Computed values

r²SCAN on r²SCAN+rVV10 geometries predicts that a surface O atom (bonded to H and Si, and to Hf of the adsorbate; 0.2 Å above the adsorbate-free surface's top heavy atom) beside reacted HfF4 (split into F2Hf (on O) and 2 × F (on Si)) on SiO2 (amorphous, dried, strained and exposed Si, free OH: 1.4/nm²) (adsorbed at a surface density of 0.69 × 10¹⁴ per cm²) (remark: one small patch, and a learned potential made the glass; the surface is metastable, as it has a lower form; other products may be lower) has a Bader charge of O (ground state) of -1.45 e and a Bader charge of O (with the core hole, counting its charge) of -0.86 e.
r²SCAN on r²SCAN+rVV10 geometries gives a surface O atom (bonded to 2 H and Hf; donating an H bond to O; 0.2 Å above the adsorbate-free surface's top heavy atom) beside intact adsorbed W(CO)6 on hydroxylated monoclinic HfO2(-111), with 2.3 terminal OH and 2.3 bridging OH per nm² (coverage 0.76 per nm²) (remark: a bond of the surface opens) a Bader charge of O (ground state) of -1.31 e and a Bader charge of O (with the core hole, counting its charge) of -0.99 e.
r²SCAN on r²SCAN+rVV10 geometries gives a surface O atom (bonded to 2 Al, and to Mo of the adsorbate; accepting an H bond from O; 0.1 Å above the adsorbate-free surface's top heavy atom) beside the adsorbed product of the step O-H* + Mo(NtBu)2(NMe2)2 → O-Mo(NtBu)2(NMe2)* + HNMe2 on hydroxyl-covered (0001) face of alpha-Al2O3 bearing 15.3 bridged OH groups per square nanometre (adsorbed at a surface density of 0.73 × 10¹⁴ per cm²) (remark: the product may have lower forms) a Bader charge of O (ground state) of -1.35 e and a Bader charge of O (with the core hole, counting its charge) of -0.84 e.
r²SCAN on r²SCAN+rVV10 geometries gives an O atom (bonded to H and O, and to Ir of the surface; donating an H bond to O) of intact adsorbed H2O2 on Ir(111), with a quarter layer of O in fcc hollows (2×2) (coverage 0.98 per nm²) (remark: at best metastable, as a reacted form is lower) a Bader charge of O (ground state) of -0.67 e, a Bader charge of O (with the core hole, counting its charge) of -0.53 e and an adsorbate's gain of Bader electrons with the core hole (which overstates the charge transfer) of 0.70.
r²SCAN on r²SCAN+rVV10 geometries predicts that a surface O atom (bonded to 3 Ga; 1.6 Å below the surface's top heavy atom; one of 4 alike) of fluorinated β-Ga2O3(010), with 2.9 terminal F and 8.7 bridging F per nm² (remark: the surface is metastable, as it has a lower form) has a Bader charge of O (ground state) of -1.27 e and a Bader charge of O (with the core hole, counting its charge) of -0.77 e.
r2SCAN gives the H–vacancy complex (H(i)–V(Ti)) in anatase TiO2 (charge -3, atom: O with 2 Ti at 1.79 to 1.81 Å, 2.3 Å from the defect) a Bader charge of O (ground state) of -1.06 e and a change in the Bader charge of O (from the perfect crystal) of 0.10 e.
r²SCAN on r²SCAN+rVV10 geometries gives a surface O atom (bonded to 3 Sn; 1.8 Å below the surface's top heavy atom; one of 6 alike) of hydroxylated rutile SnO2(110), with 4.7 terminal OH and 4.7 bridging OH per nm² a Bader charge of O (ground state) of -1.28 e and a Bader charge of O (with the core hole, counting its charge) of -0.79 e.
r²SCAN on r²SCAN+rVV10 geometries gives an O atom (bonded to H and C, and to Ru of the surface; donating an H bond to O) of intact adsorbed MeOH on O(2×2)/Ru(0001) surface with hcp-site O at 1/4 ML coverage (adsorbed at a surface density of 0.99 × 10¹⁴ per cm²) a Bader charge of O (ground state) of -1.19 e, a Bader charge of O (with the core hole, counting its charge) of -0.79 e and an adsorbate's gain of Bader electrons with the core hole (which overstates the charge transfer) of 0.32.
r²SCAN on r²SCAN+rVV10 geometries predicts that an O atom (bonded to C and In) of gaseous isopropoxodimethylindium (InMe2(OiPr)) (isolated molecule) has a Bader charge of O (ground state) of -1.19 e and a Bader charge of O (with the core hole, counting its charge) of -0.70 e.
r²SCAN on r²SCAN+rVV10 geometries gives a surface O atom (bonded to 3 Zn, and to Ga of the adsorbate; 1.6 Å below the adsorbate-free surface's top heavy atom) beside intact adsorbed GaEt3 on bare amorphous InGaZnO4 (coverage 0.86 per nm²) (remark: one small patch, and a learned potential made the glass; partly dissociated, with a bond stretched by over 18%; at best metastable, as a reacted form is lower) a Bader charge of O (ground state) of -1.28 e and a Bader charge of O (with the core hole, counting its charge) of -0.81 e.
r²SCAN on r²SCAN+rVV10 geometries predicts that an O atom (in C2H3O2; bonded to C, and to Zr of the surface; one of 2 alike) of reacted acetic acid (split into C2H3O2 (on Zr) and H (on O)) on bare m-ZrO2(-111) surface (adsorbed at a surface density of 0.75 × 10¹⁴ per cm²) (remark: other products may be lower) has a Bader charge of O (ground state) of -1.28 e, a Bader charge of O (with the core hole, counting its charge) of -0.75 e and an adsorbate's gain of Bader electrons with the core hole (which overstates the charge transfer) of 0.20.
r2SCAN gives the H–vacancy complex (H(i)–V(Be)) in wurtzite BeO (q = -1) a Bader charge of O (one atom 1.3 Å from the defect's centre) of -1.61 e, a Bader charge of O (mean over 3 atoms 1.9 Å from the defect's centre) of -1.69 e, a Bader charge of Be (mean over 3 atoms 2.4 Å from the defect's centre) of 1.72 e, a Bader charge of Be (one atom 2.6 Å from the defect's centre) of 1.72 e, a Bader charge of O (one atom 2.6 Å from the defect's centre) of -1.72 e and a Bader charge of Be (mean over 3 atoms 2.7 Å from the defect's centre) of 1.72 e.